Compound	Symmetry	Theory	Heat of formation [eV atom⁻¹]
ScNa2SbS4	P2/m, no. 10	PBEsol	-1.24